Simulation summary

* Sr2UO2N2 (I4/mmm, #139): r²SCAN formation energy -2.34 eV/atom
* Sr2Pd4GeP3 (P-4m2, #115): r²SCAN reflectance (450 nm) 33 %, reflectance (550 nm) 59 %, reflectance (633 nm) 64 %, reflectance (650 nm) 64 %